Computed values

| compound | space group | theory | remark | excess enthalpy over a mechanical mixture of Pm-3m CuZr and Pm-3m CuPd [meV/atom] |
|---|---|---|---|---|
| PdZr3Cu4 | Im-3m | r2SCAN meta-GGA | doubtful: it includes the strain energy of another functional's geometry | 12.41 |